| Compound | Space group | Functional | Remark | Formation energy referenced to the R-3c phases of LaCuO$_{3}$ and LuCuO$_{3}$ [meV/atom] |
|---|---|---|---|---|
| LaLuCu2O6 | R32 | r²SCAN | doubtful: the cell and its end members may not have kept one structure | 17.39 |